Calculated properties

formula  space group  case  measured  theory  remark  result
CrRh4  I4/m, no. 87  -0.5% [100] uniaxial strain  -  r²SCAN  -  average DOS within approximately ±0.2 eV of the Fermi level 0.946 states/eV per atom; degree of spin polarisation around EF 24.88 %; max. atomic spin moment ms 2.840 μ_B; strain-induced change in total energy 0.310 meV per atom; σ (uniaxial, tension positive) -1.462 GPa
MgScPdIn  F-43m  -  -  GGA-PBEsol  -  average DOS within approximately ±0.2 eV of the Fermi level 0.518 states/eV per atom; Fermi velocity averaged over the Fermi surface 5.870 10⁵ m/s; GH 28.63 GPa; Young's modulus (Voigt–Reuss–Hill average) 77.44 GPa; C11 101.6 GPa; C12 80.19 GPa
NiAs-type BeTe  P63/mmc  -  -  LDA  -  average DOS within approximately ±0.2 eV of the Fermi level 0.160 states/eV per atom; Fermi velocity averaged over the Fermi surface 5.308 10⁵ m/s
Sc2CrN3  I4/mmm  -  -  r2SCAN+SOC  not the ground state  average DOS within approximately ±0.2 eV of the Fermi level 0.071 states/eV per atom; max. atomic spin moment ms 2.810 μ_B; largest orbital moment magnitude on any atom 0.029 μ_B
PrRuSi  P4/nmm, no. 129  -  -  LDA+SOC  -  average DOS within approximately ±0.2 eV of the Fermi level 0.757 states/eV per atom
Ti2Al2CN  Imm2, no. 44  -  -  LDA  -  average DOS within approximately ±0.2 eV of the Fermi level 0.481 states/eV per atom
HfTi2Te6  P-31m  -2% biaxial strain in the (0001) plane  -  LDA  -  average DOS within approximately ±0.2 eV of the Fermi level 0.484 states/eV per atom
Ti3Ru  Immm, no. 71  -  -  WC  -  average DOS within approximately ±0.2 eV of the Fermi level 1.120 states/eV per atom; Fermi velocity averaged over the Fermi surface 2.612 10⁵ m/s
MoSi2  P4/mmm  -  -  GGA-PBEsol  -  average DOS within approximately ±0.2 eV of the Fermi level 0.637 states/eV per atom; Fermi velocity averaged over the Fermi surface 3.161 10⁵ m/s
Sc6SiGeC2  Fm-3m, no. 225  biaxially strained by +1.6% in the (001) plane  -  SCAN  -  average DOS within approximately ±0.2 eV of the Fermi level 0.468 states/eV per atom
WAs2  C2/m, no. 12  biaxially strained by +1.2% in the (010) plane  -  LDA  -  average DOS within approximately ±0.2 eV of the Fermi level 0.417 states/eV per atom
TiWCu2Ge4  P4mm, no. 99  -  -  r²SCAN  -  average DOS within approximately ±0.2 eV of the Fermi level 0.290 states/eV per atom
CuAl5  P-3m1, no. 164  -  -  SCAN  -  average DOS within approximately ±0.2 eV of the Fermi level 0.397 states/eV per atom
Co2Sn2Si  P-3m1  -  -  HISS  -  average DOS within approximately ±0.2 eV of the Fermi level 0.423 states/eV per atom; C11 236.2 GPa; C12 114.6 GPa; C13 68.99 GPa; C33 16.06 GPa; C44 -44.65 GPa
CaPd3B  P4mm, no. 99  -  -  mBEEF  -  average DOS within approximately ±0.2 eV of the Fermi level 0.400 states/eV per atom
BaAgZn2Ga  Imm2, no. 44  -  -  r²SCAN  -  average DOS within approximately ±0.2 eV of the Fermi level 0.425 states/eV per atom
W3Ge  P4/mmm, no. 123  -  -  HISS  -  average DOS within approximately ±0.2 eV of the Fermi level 0.476 states/eV per atom; Fermi velocity averaged over the Fermi surface 6.021 10⁵ m/s
YNi3Ga2  Cmmm, no. 65  -  -  r²SCAN  -  average DOS within approximately ±0.2 eV of the Fermi level 0.723 states/eV per atom; isotropically averaged Drude plasma energy 5.284 eV; ρ0λ averaged over transport directions 9.016 10⁻¹⁶ Ω m²
In2S  Cmcm, no. 63  -  -  GGA-PBEsol  -  average DOS within approximately ±0.2 eV of the Fermi level 0.246 states/eV per atom
MnPd2  C2/m  -  MnPd2 (orthorhombic, Pnma): ordered moment = 4 μB (powder, for Mn, sample with 32 at% Mn, neutron diffraction)  PBEsol+SOC  not the ground state  average DOS within approximately ±0.2 eV of the Fermi level 0.521 states/eV per atom; max. atomic spin moment ms 3.909 μ_B; largest orbital moment magnitude on any atom 0.017 μ_B
ZrGeSb  P4/nmm, no. 129  uniaxially strained by +2% along [001], zero transverse strain  -  r²SCAN  -  average DOS within approximately ±0.2 eV of the Fermi level 0.327 states/eV per atom; strain-induced change in total energy 5.547 meV per atom; σ (uniaxial, tension positive) 4.023 GPa
SrPdAlSi2  I-4m2, no. 119  -  -  r²SCAN  -  average DOS within approximately ±0.2 eV of the Fermi level 0.231 states/eV per atom; isotropically averaged Drude plasma energy 4.436 eV; bare in-plane plasma frequency ωp,ab 4.770 eV; intraband plasma frequency ωp (E ∥ c) 3.677 eV; ρ0λ averaged over transport directions 19.63 10⁻¹⁶ Ω m²; ρ0λ within the basal plane 17.59 10⁻¹⁶ Ω m²
Ba2AlSi3  Imm2, no. 44  at the lattice parameters of Ca2AlSi3  -  r²SCAN  -  average DOS within approximately ±0.2 eV of the Fermi level 0.423 states/eV per atom; isotropically averaged Drude plasma energy 2.987 eV; ρ0λ averaged over transport directions 25.82 10⁻¹⁶ Ω m²
RuCoAl  Cmcm, no. 63  +1.6% (001) biaxial strain, out-of-plane dimension fixed  -  HSE12  -  average DOS within approximately ±0.2 eV of the Fermi level 0.233 states/eV per atom; degree of spin polarisation around EF -1.91 %; max. atomic spin moment ms 2.345 μ_B; strain-induced change in total energy 8.488 meV per atom; average in-plane stress (σxx + σyy)/2 (tensile > 0) 6.272 GPa